We ran PBEsol on H₄PbNCl₃ (R3, #146) and found that its lowest optical phonon frequency at Γ (imaginary shown as negative) is 60.86 cm-1, its mean high-frequency relative permittivity is 3.641, its orientationally averaged refractive index in the long-wavelength limit is 1.908 and its birefringence Δn (ne − no) is 0.099.

When HfSeTe (P3m1, #156) (under 1.5 GPa) is calculated with HSE06+D3(BJ), the calculated VBM–CBM gap is 0.00 eV.

When zincblende aluminum arsenide (F4̄3m, #216) (uniaxially strained by -3% along [110]) is calculated with optB88-vdW, the strain energy is 7.438 meV/atom and the σ (uniaxial, tension positive) is -3.411 GPa.

We ran r²SCAN on the silver lithium indium selenide AgLiIn₂Se₄ (I4̄, #82) (in the unit cell of NaLiIn₂Se₄) (remark: doubtful) and found that its mean high-frequency relative permittivity is 6.326 and its orientationally averaged refractive index in the long-wavelength limit is 2.515.

When the potassium silver iridium hydride K₂AgIrH₆ (P3̄m1, #164) is calculated with r²SCAN (remark: without LO-TO splitting), the highest optical phonon frequency at Γ is 1995 cm-1.

When AuBC4N4 (P-43m) is calculated with PBEsol (remark: without LO-TO splitting), the highest optical phonon frequency at Γ is 2290 cm-1.

When intermetallic Y₂ZnGa₃Al₄ (P4̄m2, #115) is calculated with r²SCAN+SOC, the density of electronic states g(E) within roughly 0.2 eV on either side of the Fermi level is 0.391 states/eV per atom.

When CaSnAs₂O₈ (C2/m, #12) is calculated with WC, the calculated VBM–CBM gap is 2.45 eV.

We ran r²SCAN on the copper bismuth hafnium sulfide CuBiHfS₄ (Imma, #74) and found that its direction-averaged hole mass mh (harmonic mean) is 0.624 m_0.

When PbZn₃S₂Se₂ (Pm, #6) is calculated with LDA, the cell volume per atom is 22.8 A^3/atom.

When NbTa3 (Immm) (at 8 GPa) is calculated with HSE06, the cell volume per atom is 17.4 A^3/atom.

When intermetallic Y₃Ni₂Cu (P4/mmm, #123) is calculated with PET-OMat-S (machine-learned potential), the elastic stiffness coefficient c44 is 32.01 GPa, the Poisson's ratio (Voigt–Reuss–Hill average) is 0.321, the longitudinal sound speed in the polycrystalline material is 4.432 km s⁻¹, the S-wave velocity of the polycrystalline material is 2.275 km s⁻¹ and the Debye temperature derived from elastic moduli is 280.5 K.